When NaLiAgF6 (P-31c) is calculated with r²SCAN, the density is 3.699 g/cm^3, the average distance from each atom to its closest neighbor is 2.019 Å, the a is 5.176 Å, the length of lattice vector c is 9.744 Å and the mean distance d_avg of the 6 nearest atoms from the Ag site is 1.984 Å.
When Ga2SnGeO7 (Cm) is calculated with HSE, the density is 5.485 g/cm^3, the average distance from each atom to its closest neighbor is 1.814 Å, the a is 6.665 Å, the unit-cell parameter b is 7.940 Å, the length of lattice vector c is 5.369 Å and the angle between the a and c axes of the conventional cell is 109.3 degrees.
When Al3B3Sb4As2 (P3m1) is calculated with r²SCAN, the density is 4.756 g/cm^3, the average distance from each atom to its closest neighbor is 2.341 Å, the a is 3.922 Å, the length of lattice vector c is 19.66 Å and the average distance from the Sb site to its first coordination shell is 2.442 Å.
We ran r²SCAN on ZnMoO4 (Cmcm) and found that its density is 4.764 g/cm^3, its average distance from each atom to its closest neighbor is 1.815 Å, its a is 5.765 Å, its unit-cell parameter b is 8.593 Å, its length of lattice vector c is 6.341 Å and its mean distance d_avg of the 4 nearest atoms from the Zn site is 2.085 Å. As measured, ZnMoO4 (P-1) has a density of 4.34 g/cm³.